Calculated properties

With optB86b-vdW on r²SCAN geometries, we obtain for Rh_Si in Ni2Si (dinickel silicide) (space group Pnma, #62) (remark: not checked against measurements) a defect formation energy of dissolved Rh, chemical potentials fixed by bulk Rh and bulk Si of 2.17 eV.

With optB86b-vdW on r²SCAN geometries, we obtain for Rh_N in TiTaN2 (space group I41/amd, #141) (ordered phase of the alloy) (remark: not checked against measurements) an E_sol(Rh) vs. bulk Rh and N2 of 5.95 eV.